Computed values

monoclinic Hf3Te2SeH3I3 [Cm] | HSEsol (remark: doubtful: it includes the strain energy of another functional's geometry) | alloy formation enthalpy from the R3m parent compounds HfTeHI and HfSeHI 0.895 meV per atom